We ran PBE on Al2Ti (Fm-3m) and found that its ΔHf is 0.2 eV/atom.
When ordered CdS0.5Te0.5 (P3m1) (+1% [11-20] uniaxial strain, lateral dimensions fixed) is calculated with PBEsol, the strain energy Es is 0.528 meV atom⁻¹ and the longitudinal stress in uniaxial tension (+) or compression (−) is 0.640 GPa.
When ordered InP0.5Sb0.5 (P3m1) (under 3 GPa) is calculated with LDA, the near-Fermi-level density of states (DOS, window half-width ≈ 0.2 eV) is 0.049 states/eV per atom.
When MoPt (P-6m2) is calculated with PW91, the near-Fermi-level density of states (DOS, window half-width ≈ 0.2 eV) is 0.797 states/eV per atom and the Fermi velocity averaged over the Fermi surface is 5.469 10⁵ m/s.
We ran HSEsol on In3GaZn2O8 (R-3m) and found that its calculated band-gap energy is 3.0 eV.
When RuPt2Ni (P4/mmm) (-2.4% uniaxial strain along [110]) is calculated with PET-OMAD-S (machine-learned potential) (remark: without LO-TO splitting), the highest Γ-point phonon frequency is 228 cm⁻¹.
When AlRuBi2O6 (P4/mmm) is calculated with revTPSS, the total magnetic moment per atom is 0.1 μB per atom.
When MgGaInO4 (R3m) ([1-100], [0001] shear strain component = +3.6%) is calculated with PBE, the calculated minimum vertical band gap is 1.887 eV.
We ran WC on AlGaAsSb (Pmm2) (remark: doubtful: the gap is so narrow that the bands may be crossed or inverted) and found that its calculated band-gap energy is 0.1 eV.
When C (Fd-3m) (+0.5% biaxial strain in the (111) plane) is calculated with non-SCC DFTB (tight binding), the strain energy Es is 1.189 meV atom⁻¹ and the average in-plane stress (σxx + σyy)/2 (tensile > 0) is 6.621 GPa.
We ran PET-OMAD-S (machine-learned potential) on Nb2Ta2HfC5 (Imm2) and found that its bulk modulus B0 is 279 GPa.
We ran SevenNet-0 (machine-learned potential) on Co8Nb2TaTi (P3m1) and found that its elastic stiffness coefficient c44 is 34.79 GPa, its ν_VRH is 0.395, its longitudinal sound velocity vl (polycrystalline) is 5.365 km/s, its S-wave velocity of the polycrystalline material is 2.233 km/s and its θD^el is 322.9 K.